First-principles data

At the r2SCAN + spin-orbit coupling level, CoBaSb2 (Cmcm, #63) shows a Co orbital moment for magnetization along [−0.03 0.05 1] of 0.128 μB and a Co orbital moment for magnetization along [1 0.04 0] of 0.103 μB.
According to HSE06 hybrid DFT, CrHgF6 (P-1, #2) has a theoretical E_gap of 2.92 eV.
According to HSE06 hybrid DFT, a Co-for-Cu substitution (Co_Cu) in GaInCu2Te2Se2 (C2, #5) (2b (0, 0.27, 0.5)) has a trap level Et − Ev (+1/0) of 0.49 eV and a trap depth Ec − Et (+1/0) of 0.49 eV.
At the HSE06 + spin-orbit coupling level, Ca3Ge2P4 (P21/c) shows a Seebeck coefficient S of the undoped material in its most conductive direction at 600 K of -440 μV/K, a Seebeck coefficient S of the undoped material at 600 K along the axis of second-highest conductivity of -335 μV/K and an intrinsic thermopower along the third most conductive direction at 600 K of 577 μV/K.
At the HSE06 + spin-orbit coupling level, electron carriers in SnCaSr (Pnma, #62) shows a peak τ-scaled power factor σS²/τ at 600 K under the constraint abs(S) ≥ 100 μV K⁻¹ of 28 ×10¹⁰ W/(m K² s).
At the r2SCAN meta-GGA level, Sc2Se3O10 (P2_1/c, #14) (at 300 kelvin) shows a percent 4-phonon contribution to τ⁻¹ of heat-carrying phonons of 20 and a coherence contribution to lattice thermal conductivity in percent of 51.
According to r2SCAN meta-GGA, gold-197 Mössbauer spectra of AuLaBa2 (P4mm, #99) has an Au quadrupole splitting of -0.81 mm/s, an electric field gradient Vzz at Au of -7.63 ×10²¹ V/m² and a gold electric field gradient (EFG) asymmetry parameter of 0.00.
According to r2SCAN meta-GGA, OsBaTeO6 (P312, #149) has an electric field gradient Vzz at Os of -22.7 ×10²¹ V/m² and an osmium electric field gradient (EFG) asymmetry parameter of 0.00.